First-principles data

compound; symmetry; system; functional; remark; result
BiMoTi₄ (010) surface; C2/m; 6.8 Å thick; hybrid DFT (HSE06); -; calculated band gap 0.00 eV
CoRh₂W; Ama2; -; DFT (PBEsol); -; "lattice constant a 4.251 Å; lattice constant b 9.232 Å; lattice constant c 5.332 Å; density 14.24 g/cm³; mean distance to the nearest neighbour 2.586 Å; shortest distance between two atoms 2.573 Å"
InTi₂ScC; P2/m; -; DFT (PBEsol); -; density of states within about 0.4 eV of the Fermi level 0.666 states/eV per atom
ordered Mg₀.₂Cd₀.₂Hg₀.₆S (112̄0) surface; R3m; 6.2 Å thick; HSEsol; doubtful: it includes the strain energy of another functional's geometry; surface energy 0.41 J/m²
BiInSc₄O; P2₁/m; substitutional tantalum on the scandium site (site 1 of 3), site fraction 1/16; DFT (r2SCAN); -; density of states within about 0.4 eV of the Fermi level 0.730 states/eV per atom
In₂Ti₂N (101̄1) surface; R3̄m; 5.4 Å thick; DFT (r2SCAN); -; calculated band gap 0.00 eV
MoVO₅; P4/n; substitutional gold on the molybdenum site, site fraction 1/4; OFR2; doubtful: it includes the strain energy of another functional's geometry; substitution energy 6.72 eV
L12 TiPd3; Pm-3m; Pt substituting for Pd, 4.17% Pt; DFT (r2SCAN); -; density of states within about 0.4 eV of the Fermi level 0.775 states/eV per atom
Al₂NiSc; Cmcm; -; DFT (PBEsol); -; calculated band gap 0.00 eV
Pd₂Ge; I4/mmm; substitutional gallium on the germanium site, site fraction 1/8; DFT (PBEsol); -; density of states within about 0.4 eV of the Fermi level 0.427 states/eV per atom
Ge₁₄Sb₂Se₁₉; R3; far configuration; HISS; doubtful: it includes the strain energy of another functional's geometry; interaction energy of the pair (negative for attraction) -0.402 eV
In₈N₃As₅; I4̄m2; neutral missing arsenic atom (site 1 of 2), pure-element reservoirs, 32-atom supercell; r²SCAN+D3(BJ)-ATM; -; formation energy 1.53 eV
Ga₂PdMn (110) surface; P4/mmm; 3.9 Å thick; DFT (PBEsol); -; "density of states within about 0.2 eV of the Fermi level 0.651 states/eV per atom; spin polarisation near the Fermi level -37.57 %; largest spin moment on one atom 3.319 μB"
Y₆As₂P₃Bi; C2; -; PET-OMAD-S (machine-learned potential); -; volume 23.9 Å³ per atom
GaIn₃Sc₂N₆; Pm; neutral missing scandium atom (site 1 of 2), pure-element reservoirs, 24-atom supercell; hybrid DFT (HSE06); doubtful: it includes the strain energy of another functional's geometry; formation energy 10.27 eV
Zr₃S₂Te₂Se₂; P1; -; DFT (LDA); doubtful: it includes the strain energy of another functional's geometry; formation energy -1.29 eV per atom